{"formula": "near-interface Ge dangling bond with three O back-bonds at GeO₂/Ge(001)", "case": "3.7 Å into the amorphous GeO2 from interface 2, total charge 0, reaction: Ge-Cl + H2O → Ge-OH + HCl", "xc": "r²SCAN + harmonic transition-state theory", "remark": "one path at one site in one model; an end point may not be fully relaxed; only H's modes are counted, with one too many at the saddle; no tunnelling; not checked against measurements", "kinetic isotope effect on the forward rate, hydrogen over deuterium (at 125 °C)": 3.1, "kinetic isotope effect on the forward rate, hydrogen over deuterium (at 400 °C)": 1.8, "kinetic isotope effect on the reverse rate, hydrogen over deuterium (at 125 °C)": 1.5, "kinetic isotope effect on the reverse rate, hydrogen over deuterium (at 400 °C)": 1.3}
{"formula": "nickel monoaluminide", "sg": "No. 221", "case": "tin atoms randomly occupying aluminum lattice sites, 6.1 per 100 lattice sites, or 12% of the Al sites", "xc": "PBEsol", "density [g/cm³]": 6.62, "volume change from the perfect crystal with as many sites (uncertain by 0.5 points or more) [%]": 4.2}
{"formula": "adsorbate-free GaSb(110)", "case": "etch step CH2F2(g) → CH2F (on 1 Sb) + F (on 1 Ga) (CH2F2 breaking its C-F bond), 1.58 nm² cell", "xc": "r²SCAN+rVV10", "change in the cell's outward dipole (at the transition state, from the surface before the step) [e Å]": -0.05, "change in the cell's outward dipole (with the products adsorbed, from the surface before the step) [e Å]": -0.27}
{"formula": "bare (0001)-oriented titanium surface", "case": "ordered monolayer of the thiol C18H38S (R-SH → RS* + ½ H2, R = octadecyl), 4.49 molecules per nm², 1 per cell", "xc": "rev-vdW-DF2", "remark": "this kind of calculation missed its lab check; r2SCAN+rVV10's magnetism here may be an artefact; such changes were mostly too negative; without spin, though the layer may be magnetic", "change in work function on coating [eV]": -1.93}
{"formula": "hydrolysis of the Ga–N bond in the GaN cluster model Ga(OH)F(H₂O)-NHGa(OH)₂(H₂O) by H2O in aqueous solution", "case": "3 further explicit waters, in pure water, hydrolysis", "xc": "ωB97M-V/SMD//B3LYP-D4", "remark": "this method missed its lab check; includes the metal's uptake of water; the metal may hold too few waters; forms with a further bridge, which can be much lower, were left out", "electronic energy of the reactant complex relative to the separated reactants [kJ/mol]": -68.0, "electronic energy of the transition state relative to the separated reactants (Ga-N breaks) [kJ/mol]": -9.6, "electronic energy of the product complex relative to the separated reactants [kJ/mol]": -79.1}
{"formula": "hydroxylated bixbyite In2O3(111), with 3.4 bridging OH per nm²", "case": "surface In atom (bonded to 5 O, and to N of the adsorbate; 1.1 Å below the adsorbate-free surface's top heavy atom; one of 2 alike) beside the adsorbed product of the step O-H* + Sn(NMe2)4 → O-Sn(NMe2)3* + HNMe2, coverage 0.56 per nm²", "xc": "HSE06 ΔSCF on r²SCAN+rVV10 geometries", "remark": "its lab check passed, but had no case like this; its calibration, in a metal, may not carry over; the product may have lower forms", "core-level In 3d5/2 binding energy (from the vacuum level of the adsorbate-free surface, calibrated to one measured line) [eV]": 448.18}
{"formula": "near-interface S vacancy complexed with 2 F atoms at a-Al₂O₃/monolayer MoS₂", "case": "1.5 Å into the monolayer MoS2 from interface 1", "xc": "HSE06+D3(BJ)", "remark": "one site in one model; includes a wider rearrangement of the stack; its depth differs with its charge; not checked against measurements", "binding energy (positive if bound) relative to 2 free F atoms (charge 0 before and after) [eV]": 7.86, "binding energy (positive if bound) relative to 2 free F atoms (Fermi level at the VBM of monolayer MoS2) [eV]": 7.75, "binding energy (positive if bound) relative to 2 free F atoms (Fermi level at mid-gap of monolayer MoS2) [eV]": 7.86}
{"formula": "bare (111)-oriented gold surface", "case": "ordered monolayer of C6H6O (R-OH → RO* + ½ H2, R = phenyl), 3.92 molecules per nm², 2 per cell", "xc": "BEEF-vdW on rev-vdW-DF2 geometries", "remark": "not checked against measurements; without the herringbone reconstruction", "reaction energy per molecule (from the uncoated surface and the gas, negative if favourable) [eV]": 0.81, "work function of the uncoated surface [eV]": 5.39}